r2SCAN gives tetragonal ZnLaSi (I4₁md) a density of states within about 0.2 eV of the Fermi level of 0.659 states/eV per atom. r2SCAN gives the Cu3Au-type Pt₃Mg(111) surface (6.8 Å thick film) a density of states within about 0.2 eV of the Fermi level of 0.991 states/eV per atom. HISS gives the (100) surface of BaIrRhP2 (I-4m2) (5.9 Å film) a density of states within about 0.2 eV of the Fermi level of 0.276 states/eV per atom. HSE06 predicts that the orthorhombic GaIn₆Mg₅(001) surface (Immm) (20.2 Å thick film) (remark: doubtful) has a density of states within about 0.2 eV of the Fermi level of 0.332 states/eV per atom. HSE06 predicts that monoclinic Co₂La₂Mg (C2/m) has a density of states within about 0.2 eV of the Fermi level of 0.372 states/eV per atom. optB88-vdW predicts that the tetragonal Al₃Ru₂(110) surface (I4/mmm) (4.3 Å thick film) has a density of states within about 0.2 eV of the Fermi level of 0.948 states/eV per atom. r2SCAN predicts that rhombohedral In₅P₃As₂ (R3̄m) has a density of states within about 0.2 eV of the Fermi level of 0.451 states/eV per atom. PBEsol predicts that CaYCu2Ga4 (Amm2) has a density of states within about 0.2 eV of the Fermi level of 0.291 states/eV per atom.